Computed values

Compound, System, Functional, Remark, ¹⁷O quadrupolar coupling constant C_Q [MHz], Electric field gradient asymmetry parameter
glassy InGaZnO4, "O atom (bonded to 2 In and 1 Ga; 2.69 Å from the defect) at interstitial H (charge -1; as a hydroxyl; nearest metals Ga at 2.3 Å, In at 2.8 Å, In at 2.9 Å, In at 3.2 Å and In at 3.3 Å)", DFT (r2SCAN), "such values missed their lab check; a learned potential made the glass; it may ionize in a larger cell; metals trap two of the electrons, and in HSE06 such forms are almost never as stable as charge +1", 5.18, 0.39